DFT results

Task: estimate the DFT (r2SCAN) result for MgNiGe [P4/nmm].
Answer: energy of formation -0.34 eV/atom